First-principles data

crystal, case, method, remark, activation barrier from the separately adsorbed reactants [eV]
MoO2Br2* + Al* → MoO2Br* + AlBr* on Mo(110) predosed to 14.3 Al per nm², 1.12 nm² cell, rev-vdW-DF2, this method missed its lab check on clean surfaces' barriers; an adsorbed state may be short-lived; it may split as it lands, 0.50
"surface reaction of adsorbed Al(C2H5)3Cl with adsorbed Cu, giving adsorbed Al(C2H5)2Cl and Cu(C2H5), on the mixed Al/Cu-terminated (001) face of η2-CuAl with axes ordered b < c < a", -, RPBE//rev-vdW-DF2, "the saddle is only one stage's, and another may be higher; DFT didn't follow the whole path", 0.54
reaction Hf(CH3)2Cp2* + H* → Hf(CH3)2(Cp)* + CpH* on Si-terminated HfSi(210) (axes b < c < a), -, RPBE//rev-vdW-DF2, "only an estimate, as no saddle converged", 1.70
the reaction ScCl3* + Si* → ScCl2* + SiCl* on Sc/Si-terminated ScSi(010) (axes c < a < b), -, optB88-vdW//rev-vdW-DF2, "the same calculation in rev-vdW-DF2 missed its lab check; close to its periodic image, so may depend on the cell's size", 2.59